Simulation summary

Compound	Symmetry	Functional	Result
Sr₂ZnNi₂P₄O₁₆	P1	HSE06	calculated min. direct gap 1.45 eV
SnScCsI₆	P312	r²SCAN+rVV10	E_above_hull 57 meV/atom; crystal binding energy relative to isolated atoms 3.09 eV atom⁻¹; D_calc 4.01 g/cm³; ΔE_f with SOC -1.160 eV atom⁻¹